First-principles data

PrAgSn (space group P63mc, #186) by DFT-r2SCAN => αV/3 at 300 K (r2SCAN, full QHA) 15.9 ×10⁻⁶ K⁻¹, degree of cancellation of the positive thermal expansivity contribution by negative-γ phonon modes at T = 300 K (r2SCAN meta-GGA) 0.0 %, Young's modulus times the square of the r2SCAN mean linear thermal expansion coefficient at 300 K 21.9 J/(m³ K²)
Rb2PbO2 (space group P-1, #2) by r2SCAN+rVV10 => electron density-of-states effective mass 0.88 m₀, m*e along the lightest axis 0.48 m₀, electron effective mass in the heaviest direction 1.38 m₀, energy separation to the next conduction band at the CBM 0.82 eV, valence-band DOS effective mass 3.54 m₀, effective hole mass mh* along the direction of smallest mass 1.45 m₀
Ac2NiPd (space group C2/m, #12) by DFT-r2SCAN => magnetization M 0.00 μB/atom
LaIrSn (space group P-62m, #189) by DFT-r2SCAN => mean atomic volume 23.1 Å3/atom
TiGeO3 (space group R-3, #148) by DFT-r2SCAN => density 3.83 g/cc, decomposition energy ΔEd (compound minus competing phases) 95 meV/atom, cohesive energy (E_coh) 5.86 eV per atom
Cs3LaCu2Te4 (space group C2/m, #12) by r2SCAN+rVV10 => mean atomic volume 38.2 Å3/atom
ErTa4C5 (space group R-3m) by r2SCAN with the coupling to phonons => Sommerfeld constant γ from r2SCAN 11.58 mJ/(mol K²)
CsCl-type CaPd (space group Pm-3m, #221) by DFT-r2SCAN => width of the energy window where the principal components of Re ε differ in sign 0.00 eV, chroma C* 18, CIELAB lightness 85, a* 1, CIELAB yellow-blue coordinate b* 18, minimum ħω_p over polarizations 4.81 eV
RbIrPbH6 (space group F-43m, #216) by G0W0 with spin-orbit coupling => calculated band-gap energy 3.01 eV
CsBrCl4 (space group P-1, #2) by DFT-r2SCAN => calculated minimum direct energy gap 2.86 eV
LaAcO3 (space group P3m1) by DFT-r2SCAN => εs 24.9
Sc2PbTe (space group P-6m2, #187) by DFT-PBEsol => ρph(300 K) along the highest-conductivity axis, with SOC 66.80 μΩ-cm, ρ_max/ρ_min over crystal directions (SOC included) 1.63, Ziman electron-phonon resistivity at 77 K with SOC 12.8 μΩ-cm, temperature coefficient of the phonon-limited resistivity at 300 K with spin-orbit coupling 0.36 % per K, electron transport lifetime τtr at 300 K (Drude model, SOC included) 13.3 fs, PBEsol+SOC intraband plasma frequency 2.19 eV
KNa(IO3)2 (space group R3) by DFT-r2SCAN => density 4.02 g/cc, decomposition energy ΔEd (compound minus competing phases) 18 meV/atom, cohesive energy (E_coh) 3.11 eV per atom
NaHoIn6 (space group P4/mmm, #123) by PBEsol, quasi-harmonic to first order => PBEsol coefficient of linear thermal expansion (CLTE) at 300 K, averaged over the three axes 25.4 ×10⁻⁶ K⁻¹, thermodynamic Gruneisen parameter γth from PBEsol at T = 300 K 2.03, isochoric thermal pressure coefficient at 300 K calculated with the PBEsol functional 3.45 MPa/K
Li2Sr2MgTl5 (space group P4/mbm, #127) by DFT-r2SCAN => density 7.88 g/cc, decomposition energy ΔEd (compound minus competing phases) 54 meV/atom, cohesive energy (E_coh) 2.20 eV per atom, density of states at the Fermi energy 0.36 per eV per atom
TiVC (space group R3m, #160) by DFT-r2SCAN => width of the energy window where the principal components of Re ε differ in sign 0.00 eV, chroma C* 9, CIELAB lightness 79, a* -4, CIELAB yellow-blue coordinate b* 8, minimum ħω_p over polarizations 1.83 eV
indium oxide fluoride (space group Fddd, #70) by r2SCAN+rVV10 with independent particles and HSE06's gap => ε∞ (IPA) 3.24, Abbe number Vd 30.8, spread in the absorption edge across light polarizations 1.16 eV, maximum theoretical power conversion efficiency (PCE) of a solar absorber layer 500 nm thick 1.7 %, α at λ = 589 nm 0.00 per μm
TlIF6 (space group R-3) by DFT-HSE06 => calculated band-gap energy 4.39 eV
AcPdGe2Si (space group I4mm) by DFT-r2SCAN => lowest principal value of ρe-ph at 300 K from the r2SCAN functional 12.04 μΩ-cm, ratio of the largest to the smallest principal resistivity calculated with r2SCAN 3.28, r2SCAN electron-phonon resistivity at 77 K in the Ziman approximation 2.46 μΩ-cm, temperature coefficient of resistivity (TCR) due to electron-phonon scattering at 300 K, calculated with r2SCAN 0.365 % per K, r2SCAN Drude scattering time τ at 300 K 12.1 fs, plasma energy ħω_p (r2SCAN) 5.07 eV
CeThPoO6 (space group Cm, #8) by DFT-r2SCAN => mean atomic volume 13.9 Å3/atom
elpasolite caesium silver antimony chloride by an optimally tuned hybrid (PBE-based) => tuned fraction of short-range exact exchange 39.3 %, mean-square spread of the Wannier orbital chosen for optimal tuning 1.59 Å²
Na2BeTiO4 (space group Pc, #7) by DFT-r2SCAN => mean atomic volume 11.9 Å3/atom
ThPb (space group Fm-3m, #225) by DFT-r2SCAN => magnetization M 0.00 μB/atom
NaHoIn7 (space group P4/mmm, #123) by DFT-r2SCAN => mean atomic volume 26.9 Å3/atom
potassium metaborate (space group Fd-3m, #227) by DFT-r2SCAN => electronic contribution to the dielectric constant 2.91, frequency of the lowest-lying optical mode -130 cm-1, highest zone-centre vibrational frequency including the LO shift 1074 cm-1
BaCuCl (space group P4/nmm, #129) by DFT-r2SCAN => density 4.06 g/cc, decomposition energy ΔEd (compound minus competing phases) 424 meV/atom, cohesive energy (E_coh) 3.48 eV per atom
ZnBe4Se5 (space group R3m, #160), temperature: 300, bands: hse06, carriers: holes, doping: 19 by r2SCAN's bands fitted to HSE06's (with spin-orbit coupling) => band-gap energy of the bands employed, from HSE06 with spin-orbit coupling (SOC) 3.24 eV
RbPd2As2 (space group C2/m) by DFT-PBEsol => electrical resistivity of a square nanowire 8 nm wide at 300 K 34.2 μΩ-cm
MgGe2As2S2 (space group R-3m, #166) by r2SCAN+rVV10 => magnetization M 0.00 μB/atom
Cs2NiH6 (space group Fm-3m) by r2SCAN+rVV10 => ΔEf -0.28 eV per atom
ScTiN (space group R-3m, #166) by DFT-PBEsol (remark: the magnetic order is undecided) => magnetization M 0.06 μB/atom
BaAgPb (space group P-6m2) by DFT-r2SCAN => density 7.80 g/cc, decomposition energy ΔEd (compound minus competing phases) 25 meV/atom, cohesive energy (E_coh) 3.08 eV per atom, density of states at the Fermi energy 0.34 per eV per atom